First-principles data

We ran PBEsol on r2SCAN+rVV10 geometries on a free-standing (111) film of 6 cation layers cut from monoclinic (P21/c) HfO2 (bare, doped with 1 Al for Hf and 1 interstitial H per 49 Å² cell, dopants in the middle layers) (remark: not checked against measurements) and found that its E_sol (from α-Al2O3 and H2O, releasing m-HfO2) is 0.998 eV per Al and its absolute change on doping in the vacuum-level difference between the two faces is 0.18 eV.
When an isolated slab with 6 metal-atom layers built from bulk P21/c ZrO2 in the (111) orientation (bare slab, 2 Al_Zr + 1 V_O per 49 Å² cell, Al in the 2nd cation layer) is calculated with LDA on r2SCAN+rVV10 geometries (remark: not checked against measurements), the ΔE_sol vs. corundum and monoclinic ZrO2 is 1.256 eV per Al and the change in vacuum-level offset upon doping (face nearer the dopants minus far face) is -0.14 eV.